{"formula": "fcc Cu asymmetric Σ75 grain boundary (3 -4 0)/(2 -11 10) (52.2°) with interstitial S", "case": "site ranked 21 of 62 by stability with a machine-learned interatomic potential (1 = most stable), 1.04 solute atoms/nm²", "xc": "r²SCAN + Landauer transport", "remark": "this method missed its lab check on pure metals' clean boundaries; the solute changed the boundary's structure", "additional specific resistance due to the solute [fΩ m²]": 0.112, "ASR (area-specific resistance) [fΩ m²]": 0.308, "mean electron reflectance [%]": 26.4, "Landauer–Büttiker conductance per unit area [×10¹⁵ S/m²]": 0.8593}
{"formula": "Ta-decorated Σ9 (114)[1-10] symmetric tilt grain boundary in bcc Mo", "case": "substitutional at Mo site, 4.75 solute atoms/nm²", "xc": "r²SCAN + Landauer transport", "remark": "this method missed its lab check on pure metals' clean boundaries; may not be converged", "additional specific resistance due to the solute [fΩ m²]": -0.047, "ASR (area-specific resistance) [fΩ m²]": 0.844, "mean electron reflectance [%]": 50.9, "Landauer–Büttiker conductance per unit area [×10¹⁵ S/m²]": 0.6033}